DFT results

With r2SCAN, we obtain for ordered Sr₀.₅Ca₀.₅PdH₂ (space group Pmma) a theoretical density of 5.48 g/cm^3, a ΔE vs. competing phases of 48 meV per atom, a cohesive energy per atom of 3.25 eV atom⁻¹ and a DOS at the Fermi level of 0.22 per eV per atom.
With PBE, we obtain for AgYTe₂ (space group P-42₁m) a theoretical density of 6.26 g/cm^3, a ΔE vs. competing phases of -7 meV per atom and a cohesive energy per atom of 3.82 eV atom⁻¹. Experimentally, it has a density of 6.45 g/cm³ (tetragonal, AgGdTe2 type, X-ray).
With r2SCAN, we obtain for Na₃TbCl₆ (space group R-3) a theoretical density of 2.72 g/cm^3.
With r2SCAN, we obtain for Sr₃UO₆ (space group P2₁/c) a theoretical density of 6.13 g/cm^3, a ΔE vs. competing phases of 6 meV per atom and a cohesive energy per atom of 6.14 eV atom⁻¹.
With r2SCAN, we obtain for Na2Ni3S4 (space group R-3m) a theoretical density of 3.36 g/cm^3, a ΔE vs. competing phases of 14 meV per atom and a cohesive energy per atom of 3.84 eV atom⁻¹.
With r2SCAN, we obtain for Ca4Al6O13 (space group I-43m) a theoretical density of 2.59 g/cm^3, a ΔE vs. competing phases of 38 meV per atom and a cohesive energy per atom of 6.19 eV atom⁻¹. In the lab, it shows a density of 2.5 g/cm³ (sodalite type, single crystal, directly measured density).
With r2SCAN+rVV10, we obtain for HoAgSb₂ (space group P4/nmm) a theoretical density of 8.96 g/cm^3, a ΔE vs. competing phases of -8 meV per atom and a DOS at the Fermi level of 0.28 per eV per atom.
With rev-vdW-DF2, we obtain for Hf2NCl2 (space group R-3m) a theoretical density of 8.44 g/cm^3, a ΔE vs. competing phases of 44 meV per atom and a DOS at the Fermi level of 0.22 per eV per atom.
With r2SCAN, we obtain for Na₂PdH₄ (space group I4/mmm) a theoretical density of 2.86 g/cm^3 and a ΔE vs. competing phases of -21 meV per atom.
Calculations on SrTa₂S₄ (space group Pmm2) with r2SCAN yield a theoretical density of 6.56 g/cm^3.
With r2SCAN+rVV10, we obtain for RbPd₂Bi₂ (space group I4/mmm) a theoretical density of 8.63 g/cm^3, a cohesive energy per atom of 3.29 eV atom⁻¹ and a DOS at the Fermi level of 0.517 per eV per atom.
Calculations on La2UO6 (space group P-3m1) with r2SCAN yield a theoretical density of 7.82 g/cm^3, a ΔE vs. competing phases of -65 meV per atom and a cohesive energy per atom of 7.05 eV atom⁻¹.
Calculations on CaMgPd₂ (space group Fm-3m) with PBEsol yield a theoretical density of 6.33 g/cm^3 and a DOS at the Fermi level of 0.41 per eV per atom.
Calculations on RbIF₂ (space group Pnnm) with r2SCAN+rVV10 yield a theoretical density of 4.12 g/cm^3, a ΔE vs. competing phases of 65 meV per atom and a cohesive energy per atom of 3.00 eV atom⁻¹.
With r2SCAN, we obtain for NaMgPdH₆ (space group F-43m) a theoretical density of 3.39 g/cm^3, a ΔE vs. competing phases of 139 meV per atom, a cohesive energy per atom of 2.44 eV atom⁻¹ and a DOS at the Fermi level of 0.19 per eV per atom.
Calculations on rock-salt AgBr with r2SCAN yield a theoretical density of 6.44 g/cm^3, a ΔE vs. competing phases of -54 meV per atom and a cohesive energy per atom of 2.56 eV atom⁻¹. As measured, AgBr (Fm-3m) has a density of 6.47 g/cm³ (single crystal, 293 K) and a cohesive energy of 496.8 kJ/mol (298 K).
With r2SCAN, we obtain for Cu₄SiS₄ (space group P2₁/c) a theoretical density of 4.50 g/cm^3, a ΔE vs. competing phases of 58 meV per atom and a cohesive energy per atom of 3.98 eV atom⁻¹.
Calculations on CdAl₂SiAs₄ (space group I-42m) with r2SCAN+rVV10 yield a theoretical density of 4.43 g/cm^3, a ΔE vs. competing phases of 5 meV per atom and a cohesive energy per atom of 3.63 eV atom⁻¹.
Calculations on Ti₂PNCl₂ (space group P-3m1) with optB86b-vdW yield a theoretical density of 3.62 g/cm^3, a ΔE vs. competing phases of 58 meV per atom and a DOS at the Fermi level of 0.25 per eV per atom.
With r2SCAN+rVV10, we obtain for Rb₄Hg₃Sn₃F₁₈ (space group P-3) a theoretical density of 5.58 g/cm^3 and a cohesive energy per atom of 3.75 eV atom⁻¹.
Calculations on rhombohedral GeSe with optB86b-vdW yield a theoretical density of 5.48 g/cm^3 and a ΔE vs. competing phases of -93 meV per atom. Experimentally, GeSe (orthorhombic, Pnma) has a density of 5.52 g/cm³.
Calculations on CaBiTe₂ (space group P4/mmm) with r2SCAN yield a theoretical density of 6.25 g/cm^3, a ΔE vs. competing phases of 111 meV per atom, a cohesive energy per atom of 3.19 eV atom⁻¹ and a DOS at the Fermi level of 0.37 per eV per atom.
With r2SCAN, we obtain for LaCo₄Ge₃P₉ (space group R3) a theoretical density of 5.81 g/cm^3, a cohesive energy per atom of 4.38 eV atom⁻¹ and a DOS at the Fermi level of 0.011 per eV per atom.
Calculations on FeZrTe (space group F-43m) with r2SCAN yield a theoretical density of 8.21 g/cm^3 and a cohesive energy per atom of 4.65 eV atom⁻¹.
Calculations on ordered Zr₀.₅Ti₀.₅S₃ (space group Pm) with r2SCAN+rVV10 yield a theoretical density of 3.48 g/cm^3, a ΔE vs. competing phases of 17 meV per atom and a cohesive energy per atom of 4.95 eV atom⁻¹.
Calculations on SiOF₂ (space group Pnma) with r2SCAN+rVV10 yield a theoretical density of 2.68 g/cm^3, a ΔE vs. competing phases of -17 meV per atom and a cohesive energy per atom of 5.65 eV atom⁻¹.
With r2SCAN, we obtain for KSrIrH₆ (space group F-43m) a theoretical density of 4.65 g/cm^3, a ΔE vs. competing phases of -40 meV per atom and a cohesive energy per atom of 3.28 eV atom⁻¹.
Calculations on LaBiAl₂O₆ (space group R3) with r2SCAN yield a theoretical density of 7.55 g/cm^3 and a cohesive energy per atom of 5.98 eV atom⁻¹.
With r2SCAN+rVV10, we obtain for SrHI (space group Pnma) a theoretical density of 4.45 g/cm^3 and a cohesive energy per atom of 3.25 eV atom⁻¹. Measurements on SrHI (PbClF type, P4/nmm) find a density of 4.43 g/cm³ (298 K).
With r2SCAN+rVV10, we obtain for Li₂ZnAl (space group F-43m) a theoretical density of 3.02 g/cm^3, a ΔE vs. competing phases of -10 meV per atom, a cohesive energy per atom of 2.39 eV atom⁻¹ and a DOS at the Fermi level of 0.23 per eV per atom.
With r2SCAN, we obtain for paraelectric LiNbO₃ a theoretical density of 4.62 g/cm^3 and a cohesive energy per atom of 6.07 eV atom⁻¹. In the lab, LiNbO3 (R3c) shows a density of 4.64 g/cm³ (298 K).
With r2SCAN, we obtain for Zn₄TeI₆ (space group F-43m) a theoretical density of 4.30 g/cm^3, a ΔE vs. competing phases of 12 meV per atom and a cohesive energy per atom of 2.10 eV atom⁻¹.